Computed values

Within r²SCAN+rVV10, B2 RhTi [Pm-3m, cubic] (remark: doubtful) is found to have a mean Fermi velocity of 3.307 10⁵ m/s.
Gd2SeP [R-3m, rhombohedral] (+1.5% equibiaxial strain in (0001), other strain components zero) was studied in GGA-PBEsol, where its mean Fermi velocity equals 3.769 10⁵ m/s, its largest spin moment on one atom equals 6.761 μB, its energy relative to the unstrained cell equals 5.713 meV/atom and its mean in-plane stress, positive in tension equals 2.654 GPa.
SnIn [C2/m] (on the lattice of AgIn) was studied in WC (remark: doubtful), where its mean Fermi velocity equals 14.62 10⁵ m/s.
In3Lu [Pm-3m, cubic] was studied in GGA-PBE, where its mean Fermi velocity equals 7.625 10⁵ m/s, its shear modulus (Hill average) equals 23.10 GPa, its Young's modulus (Hill average) equals 60.60 GPa, its elastic constant C11 equals 82.04 GPa, its elastic constant C12 equals 39.45 GPa and its elastic constant C44 equals 24.38 GPa.